DFT results

[PBEsol+D3(BJ)] InAlGaN3 (Cm): mixing energy relative to InGa2N3 and InAl2N3 in the Cm structure = -3.033 meV/atom
[PBEsol] In2AlGa3N6 (Cm) (remark: doubtful: it includes the strain energy of another functional's geometry): mixing energy relative to InGa2N3 and InAl2N3 in the Cm structure = -0.091 meV/atom
[PBEsol+D3(BJ)] In2Al3GaN6 (Cm): mixing energy relative to InGa2N3 and InAl2N3 in the Cm structure = -0.980 meV/atom